HSE06 gives cubic WMo2 (Fd-3m, No. 227) a D(E) averaged from about 0.2 eV below to about 0.2 eV above EF of 0.866 states/eV per atom.
r2SCAN+rVV10 predicts that wolframite-type nickel molybdate (-1.2% [100] uniaxial strain) (remark: not the ground state) has a net spin moment of 0.33 Bohr magnetons per atom.
r²SCAN gives trigonal KInSe2 (P-3m1, No. 164) (using the KScSe2 cell parameters) (remark: without LO-TO splitting) a maximum zone-center phonon frequency (no LO-TO splitting) of 205 cm-1.
HSE06 gives monoclinic InAl4As2Sb3 (Cm, No. 8) a computed band gap of 1.47 eV.
MACE-MPA-0 (machine-learned potential) gives trigonal Sc6Sn2C (P-3m1, No. 164) a c44 of 31.24 GPa, a Poisson's ratio from the Hill-averaged bulk and shear moduli of 0.204, an isotropic aggregate VP of 4.960 km s⁻¹, a polycrystalline transverse sound velocity of 3.025 km s⁻¹ and an elastic Debye temperature θD of 361.7 K.
RPA@r2SCAN gives orthorhombic B3PN2 (Cmcm, No. 63) a formation energy from the elements of -0.61 eV atom⁻¹.
r2SCAN+rVV10 gives GaRh3 (I4/mmm) a computed band gap of 0.00 eV.
r²SCAN gives monoclinic In2Sc3P5 (C2/m, No. 12) a P–neighbour distance averaged over the 6 closest atoms of 2.705 Å.
PET-MAD-S 1.6 (machine-learned potential) predicts that rhombohedral In3GaAlN5 (R3m, No. 160) has a c44 of 59.05 GPa, a Poisson's ratio from the Hill-averaged bulk and shear moduli of 0.303, an empirically predicted hardness HV of 10.66 GPa, an isotropic aggregate VP of 6.345 km s⁻¹, a polycrystalline transverse sound velocity of 3.371 km s⁻¹ and an elastic Debye temperature θD of 469.1 K.
PBEsol gives orthorhombic CoRhFeGa (Pmmm, No. 47) a volume per atom of 12.3 Å³ per atom.
r²SCAN predicts that orthorhombic MgZn3S2Te2 (Amm2, No. 38) (remark: without LO-TO splitting) has a maximum zone-center phonon frequency (no LO-TO splitting) of 332 cm-1.
PET-OMAD-S (machine-learned potential) gives RbNbS3 (Amm2) a lowest Γ-point phonon frequency excluding acoustic modes (imaginary reported as negative) of 82.58 cm-1.
SevenNet-0 (machine-learned potential) gives Ca3ZnAl3Ga2 (P-62m) a formation energy from the elements of -0.40 eV atom⁻¹.
PBEsol predicts that tetragonal LaTeO (I4/mmm, No. 139) has a formation energy from the elements of -2.48 eV atom⁻¹.
SG4 predicts that Y6WO12 (R-3) has a one-third of the trace of the high-frequency dielectric tensor of 4.579, an orientationally averaged refractive index in the long-wavelength limit of 2.140 and an extraordinary minus ordinary refractive index of -0.057.
OFR2 gives tetragonal Mg3YAu4 (P4/mmm, No. 123) (using the Mg3YPd4 cell parameters) a D(E) averaged from about 0.2 eV below to about 0.2 eV above EF of 0.390 states/eV per atom.
HSE06 predicts that rhombohedral HgZn3Se4 (R3m, No. 160) (remark: without LO-TO splitting) has a maximum zone-center phonon frequency (no LO-TO splitting) of 233 cm-1.
r²SCAN predicts that hexagonal Mg2CdO3 (P-6m2, No. 187) has a crystal density of 4.508 g/cc, an average nearest-neighbor distance ⟨dNN⟩ of 2.077 Å, a unit-cell edge length a of 3.662 Å, a lattice constant c of 13.26 Å and an average nearest-neighbor distance at the 5-coordinate Cd site of 2.191 Å.
PBEsol gives rhombohedral Zn2TiPbO6 (R3, No. 146) a total (electronic + ionic) dielectric constant of 31.4.
HSE12s gives hexagonal Mg4IrNiIn2 (P-6m2, No. 187) a computed band gap of 0.00 eV.
PBEsol gives monoclinic VTaGe4 (C2/m, No. 12) (under 20 GPa) a lowest Γ-point phonon frequency excluding acoustic modes (imaginary reported as negative) of 159.4 cm-1.
rVV10 gives rhombohedral lithium hafnium chloride (R-3, No. 148) (-2% [11-20] uniaxial strain) a volume per atom of 22.1 Å³ per atom.
PBEsol predicts that monoclinic GaAl2N2Sb (P21, No. 4) (remark: doubtful) has a total (electronic + ionic) dielectric constant of 22.5.
LDA predicts that orthorhombic BaCu2O3 (Cmmm, No. 65) has a lowest Γ-point phonon frequency excluding acoustic modes (imaginary reported as negative) of 107.3 cm-1.